Computed values

Compound; Symmetry; Functional; Calculated bandgap [eV]
Sr2NiF7; P21/c; HSE06; 3.30